DFT results

We ran PET-OMat-S (machine-learned potential) on a neutral Ca-on-Zn antisite in Ca2Ni2Zn (Immm) (40-atom cell, from the pure elements) and found that its energy of formation is 1.43 eV. When a neutral antimony monovacancy (V_Sb) (site 2 of 6) in triclinic Ga4In3AsSb6 (P1) (vs. pure elements, 28 atoms/cell) is calculated with PET-OMAD-S (machine-learned potential), the energy of formation is 2.02 eV. When a neutral gallium monovacancy (V_Ga) (site 3 of 3) in orthorhombic Ga3PdSc4 (Pmm2) (vs. pure elements, 32 atoms/cell) is calculated with optB88-vdW (remark: doubtful: it includes the strain energy of another functional's geometry), the energy of formation is 1.99 eV. We ran r²SCAN+SOC on a neutral calcium monovacancy (V_Ca) in tetragonal Pt2YCa (P4/mmm) (vs. pure elements, 32 atoms/cell) (remark: doubtful: it includes the strain energy of another functional's geometry) and found that its energy of formation is 2.81 eV. When a neutral gallium monovacancy (v_Ga) in cubic GaRhV6 (Pm-3) (vs. pure elements, 32 atoms/cell) is calculated with HSE (remark: doubtful: it includes the strain energy of another functional's geometry), the energy of formation is 4.31 eV. We ran rVV10 on a neutral tellurium monovacancy (V_Te) (site 1 of 6) in monoclinic Mo3WS2Te6 (Cm) (vs. pure elements, 24 atoms/cell) and found that its energy of formation is 2.15 eV. When neutral antisite ruthenium on the aluminum sublattice (Ru_Al) in cubic Al8Cu3Ru (Pm-3m) (vs. pure elements, 24 atoms/cell) is calculated with HSE (remark: doubtful: it includes the strain energy of another functional's geometry), the energy of formation is 1.07 eV. We ran HSE on a neutral gold monovacancy (V_Au) (next to 1 Ag and 6 Ba) in rhombohedral AgAu2PdBa6 (R3) (vs. pure elements, 30 atoms/cell) (remark: doubtful: it includes the strain energy of another functional's geometry) and found that its energy of formation is 1.41 eV. When the neutral nitrogen interstitial (N_i) in tetragonal WTi2Ge2 (P4/mbm) (vs. pure elements, 30 atoms/cell) is calculated with r²SCAN-L (remark: doubtful: it includes the strain energy of another functional's geometry), the energy of formation is -0.75 eV. We ran DFT-LDA on neutral antisite aluminum on the tin sublattice (Al_Sn) in tetragonal SnAlTi2 (P4/mmm) (vs. pure elements, 32 atoms/cell) (remark: doubtful: it includes the strain energy of another functional's geometry) and found that its energy of formation is -0.10 eV. We ran HSE on a neutral strontium monovacancy (V_Sr) in tetragonal SrGeN2 (I-42d) (vs. pure elements, 32 atoms/cell) (remark: doubtful: it includes the strain energy of another functional's geometry) and found that its energy of formation is 5.95 eV. We ran HSE on neutral antisite selenium on the tin sublattice (Se_Sn) in orthorhombic SnHgSe (Cmme) (vs. pure elements, 24 atoms/cell) (remark: doubtful: it includes the strain energy of another functional's geometry) and found that its energy of formation is 1.82 eV. When a neutral gallium monovacancy (V_Ga) (next to 2 As and 2 P) in monoclinic Ga2InPAs2 (Cm) (vs. pure elements, 36 atoms/cell) is calculated with r²SCAN+D3(BJ) (remark: doubtful: it includes the strain energy of another functional's geometry), the energy of formation is 4.25 eV. When a neutral hafnium monovacancy (V_Hf) (5-fold site) in monoclinic SnHfS3Te (Cm) (vs. pure elements, 24 atoms/cell) is calculated with vdW-DF-C09 (remark: doubtful: it includes the strain energy of another functional's geometry), the energy of formation is 6.12 eV. When a neutral platinum monovacancy (V_Pt) in tetragonal Al4PtSi (P4/mmm) (vs. pure elements, 24 atoms/cell) is calculated with r²SCAN, the energy of formation is 5.18 eV. When a neutral Ag-on-Si antisite in SrAg2Si2 (I4/mmm) (25-atom cell, from the pure elements) is calculated with DFT-LDA (remark: doubtful: it includes the strain energy of another functional's geometry), the energy of formation is 0.77 eV.